First-principles data

| compound | space group | case | method | remark | E_f,eff (low T, stoichiometric composition) [eV] |
|---|---|---|---|---|---|
| NiSi (nickel monosilicide) | No. 62 | single additional Si atom, having taken the site of one Ni, which it pushed off | r2SCAN + dilute-defect thermodynamics | not checked against measurements | 3.05 |